Calculated properties

thermal ALD of Rh on Rh(211) from Rh(acac)(cod), then H2O, doses: 10 Pa for 2 s then 100 Pa for 10 s, with 5 s purges, acac: acetylacetonate, cod: 1,5-cyclooctadiene / a mean-field microkinetic model on rev-vdW-DF2 (worse than guessing on published processes) (remark: this model missed its lab check; every site acts as a step edge in the model; the precursor already loosens a ligand as it lands; the model has no sink for the precursor's carbon, so any that stays limits growth; no growth of Rh; that may be false, as this functional puts deposition too far uphill) / net per-cycle Rh growth at 200 °C 0.045 atoms/nm²